[r2SCAN meta-GGA] CoHf6Ge2 in P-62m: V_zz(Co) = 9.77 ×10²¹ V/m², EFG asymmetry (Co) = 0.00, absolute value of the nuclear quadrupole coupling constant of cobalt = 99.2 MHz, highest NQR transition frequency for Co = 21.3 MHz, V_zz(Ge) = 5.65 ×10²¹ V/m², EFG asymmetry (Ge) = 0.00
[r2SCAN meta-GGA] Ni4TiSi2 in P4_2/mnm: V_zz(Ti) = -2.13 ×10²¹ V/m², EFG asymmetry (Ti) = 0.12, absolute value of the nuclear quadrupole coupling constant of titanium = 12.7 MHz, highest NQR transition frequency for Ti = 2.72 MHz, V_zz(Ni) = 1.78 ×10²¹ V/m², EFG asymmetry (Ni) = 0.38
[r²SCAN+U] VO2Te in C2/m: V_zz(V) = -5.08 ×10²¹ V/m², EFG asymmetry (V) = 0.32, absolute value of the nuclear quadrupole coupling constant of vanadium = 6.39 MHz, highest NQR transition frequency for V = 1.36 MHz, V_zz(O) = 5.24 ×10²¹ V/m², EFG asymmetry (O) = 0.03
[r2SCAN meta-GGA] Rh2Zn2Ga in P4/mbm: V_zz(Rh) = -2.49 ×10²¹ V/m², EFG asymmetry (Rh) = 0.23, V_zz(Zn) = -5.34 ×10²¹ V/m², EFG asymmetry (Zn) = 0.94, absolute value of the nuclear quadrupole coupling constant of zinc = 15.8 MHz, highest NQR transition frequency for Zn = 4.21 MHz
[r²SCAN+rVV10] GaBa2LiS4 in P2_1/m: V_zz(Li) = -0.112 ×10²¹ V/m², EFG asymmetry (Li) = 0.02, absolute value of the nuclear quadrupole coupling constant of lithium = 0.108 MHz, highest NQR transition frequency for Li = 0.054 MHz, V_zz(Ga) = 1.26 ×10²¹ V/m², EFG asymmetry (Ga) = 0.59
[r2SCAN meta-GGA] AlZnPtRh in P4mm: V_zz(Al) = 0.20 ×10²¹ V/m², EFG asymmetry (Al) = 0.00, absolute value of the nuclear quadrupole coupling constant of aluminum = 0.721 MHz, highest NQR transition frequency for Al = 0.216 MHz
[r²SCAN+rVV10] ScBa2As2 in Ibam: V_zz(Ba) = -6.44 ×10²¹ V/m², EFG asymmetry (Ba) = 0.25, absolute value of the nuclear quadrupole coupling constant of barium = 36.7 MHz, highest NQR transition frequency for Ba = 18.5 MHz, V_zz(Sc) = -3.40 ×10²¹ V/m², EFG asymmetry (Sc) = 0.34
[r²SCAN+rVV10] C16H16Cl2O2Sn in Cc: V_zz(Sn) = 50.9 ×10²¹ V/m², EFG asymmetry (Sn) = 0.12